PBEsol predicts that Al-site Si (4-fold site) in Al2AsIn4N5 (Cm) (1 out of 6) has a density of states within about 0.4 eV of the Fermi energy of 0.133 states/eV per atom.

PBEsol gives Mn2FeRuNi2Ga2 (P-4m2) a density of states within about 0.4 eV of the Fermi energy of 0.704 states/eV per atom, a degree of spin polarisation around EF of 47.76 %, a max. atomic spin moment ms of 2.896 μ_B, an E_MAE (easy axis > 0) of -0.002 meV/atom, a MAE per unit volume (positive for easy-axis anisotropy) of -0.032 MJ/m³ and a μ_orb of the most magnetic element of 0.023 μ_B.

HSE12s predicts that Cd3O2ZnZr8 (P1) has an average volume per atom of 19.0 A^3/atom.

PBEsol predicts that a (110)-oriented surface of F4IrO2Rb2 (C2/m) (film thickness 10.3 Å) has a density of states within about 0.2 eV of the Fermi energy of 0.569 states/eV per atom, a degree of spin polarisation around EF of 99.01 % and a max. atomic spin moment ms of 0.335 μ_B.

r2SCAN predicts that a film, in (110) orientation, of Mg2MnS6Sc2 (around 10 Å in thickness, indices relative to the ordered structure's axes) has an E_vac − E_CBM of 3.88 eV.

r2SCAN predicts that Co-site Al in CoGeLi2S4 (Pc) (1 out of 4) has a net spin magnetisation per cell of 8 μ_B and a max. atomic spin moment ms of 2.361 μ_B.

v2-sregTM gives Pd-site Ag in A15 PdV3 (1 out of 8) a density of states within about 0.4 eV of the Fermi energy of 1.328 states/eV per atom.

HISS gives the (010) surface of CoPt2Ni3 (Cm) (6.6 Å film) a net spin moment of 1.03 μB/atom.

r2SCAN predicts that the (10-10) surface of Sc3RuPt2 (P-3m1) (11.8 Å film) (remark: doubtful) has a density of states within about 0.2 eV of the Fermi energy of 0.486 states/eV per atom.

LDA predicts that the (11-20) surface of ZnAlPS (R3m) (13.4 Å film) has a valence band maximum below the vacuum level of 5.98 eV.

r2SCAN gives In-site Ta in A15 InNb3 (1 out of 8) a density of states within about 0.4 eV of the Fermi energy of 1.118 states/eV per atom.

PBEsol gives PdAu4 (I4/m) a density of states within about 0.4 eV of the Fermi energy of 0.329 states/eV per atom.

r2SCAN gives S substituting for O in La3BiO (R-3m) (1 in 9) a unit-cell edge length a of 7.227 angstrom, a length of lattice vector c of 8.869 angstrom, a mean dopant–neighbour distance over the 6 closest atoms of 2.728 angstrom and a per-atom volume change ΔV/V0 of 2.503 %.

AM05 predicts that CrRu2Zn (P4/mmm) (remark: doubtful: it includes the strain energy of another functional's geometry) has an E_f of 0.04 eV atom⁻¹.

PET-OMat-S (machine-learned potential) predicts that CoIr4Ru4 (I4/mmm) (remark: without LO-TO splitting) has a top zone-centre optical mode of 231 cm⁻¹.

r2SCAN predicts that Au2Nb (P6/mmm) has a density of states within about 0.4 eV of the Fermi energy of 0.333 states/eV per atom.

r2SCAN gives a neutral Ge antisite on the P site (site 2 of 3) in CuGe2P3 (Cc) (36 atoms/cell) a mean radial shift ⟨Δr⟩ of the defect's first neighbours (negative if inward) of 0.051 angstrom and a max. displacement of host atoms of 0.211 angstrom.

LDA gives a (110)-oriented surface of Hf2InMn (P4/mmm) (film thickness 6.6 Å) a density of states within about 0.2 eV of the Fermi energy of 1.005 states/eV per atom.

r2SCAN predicts that a neutral Ni antisite on the Co site in CoNi2Pd (I-4m2) (32 atoms/cell) has a mean radial shift ⟨Δr⟩ of the defect's first neighbours (negative if inward) of 0.002 angstrom and a max. displacement of host atoms of 0.015 angstrom.

PBEsol gives neutral interstitial As in ordered In0.75Ga0.25As (P-4m2) (32 atoms/cell) (remark: doubtful: the moment doesn't fit the electron count, so bands are partly filled on this k-mesh) a net spin magnetisation per cell of 0.704 μ_B and a max. atomic spin moment ms of 0.116 μ_B.

rVV10 predicts that Pt3Se6SnTe6Zr2 (Cm) has an E_f of -0.50 eV atom⁻¹.

BEEF-vdW predicts that Ta4Mn5NbNi2 (C2/m) (remark: doubtful: it includes the strain energy of another functional's geometry) has a formation energy referenced to the R-3m phases of Ta2Nb3Ni and Ta2Mn3Ni of 22.98 meV/atom.

HSE06 predicts that a (100)-oriented surface of Al2Au2Zr (P4/nmm) (film thickness 4.1 Å) has a vacuum work function of 4.16 eV.

HSE06 predicts that CuGaMnS2Se (P1) (remark: not the ground state) has a calculated band gap of 1.61 eV.